Computed values

CrMo3C2N2(11-20) slab in P3m1, 7.0 Å film
functional: r2SCAN+rVV10
remark: doubtful: it includes the strain energy of another functional's geometry
surface energy γ: 3.3 J m-2

Li4Sr4BiSb3 in I4mm
functional: r2SCAN+rVV10
hole effective mass (harmonic mean over directions): 0.278 m₀

ZrTiC2(11-20) slab in R-3m, 9.5 Å film
functional: PET-OMat-S (machine-learned potential)
surface energy γ: 3.0 J m-2

W3Ru in Pm-3n, Zr-on-W substitution (Zr_W), 1 in 24
functional: PET-OMAD-S (machine-learned potential)
substitution energy E_sub: -0.2 eV

Ga2AlN2P in P63mc, neutral vacant Al site (Va_Al), 36-atom cell, from the pure elements
functional: LDA
remark: doubtful: it includes the strain energy of another functional's geometry
defect formation energy: 5.0 eV

HZO (HfZrO4) in Pc, (010) surface, 10.1 Å film
functional: PBE0@PBE
electron affinity: 2.6 eV

BST50 (BaSrTi2O6) in Fm-3m
functional: rigid-ion Morse (force field)
mean atomic volume: 12 A^3/atom

Cu2InAlTe4 in I-42m
functional: PET-OMAD-S (machine-learned potential)
elastic tensor component C44: 28.29 GPa
isotropic Poisson ratio (VRH): 0.325
aggregate compressional wave velocity VP: 3.718 km/s
speed of sound (shear waves, polycrystal): 1.893 km/s
Debye temperature derived from elastic moduli: 207.2 K